bare Cu(111), surface Cu atom (bonded to 9 Cu, and to C of the adsorbate; 0.2 Å above the adsorbate-free surface's top heavy atom; one of 2 alike) beside intact adsorbed tricarbonyl(1,3-cyclohexadiene)ruthenium, coverage 1.14 per nm² by r2SCAN ΔSCF on r2SCAN+rVV10 geometries (remark: its lab check passed, but had no case like this; partly dissociated, with a bond stretched by over 18%; at best metastable, as a reacted form is lower) => core-level Cu 2p3/2 binding energy (from the Fermi level, calibrated to one measured line) 932.89 eV, core-level Cu 2p3/2 binding-energy shift (relative to the substrate's own line) 0.09 eV, initial-state part of the Cu 2p3/2 shift (relative to the substrate's own line) 0.13 eV, final-state (screening) part of the Cu 2p3/2 shift (relative to the substrate's own line) -0.04 eV